Computed values

According to PBEsol on r²SCAN+rVV10 geometries, an MFM capacitor at 0 V (ferroelectric: Pca21 Hf0.5Zr0.5O2 (111), both electrodes: Pt (111)) (6 cation planes thick, ordered alloy, fcc Pt strained to fit the film, abrupt single-domain model, polarization counted from cubic fluorite, with 1/2 H added for each outermost cation at its top interface, polarized away from the top interface) (remark: not checked against measurements; an electrode reconstructed in the reference capacitor; includes any change in the interface's reconstruction) has an energy change from the stoichiometric interface (relative to H2 at 0 K, uncorrected) of -0.38 eV per H added.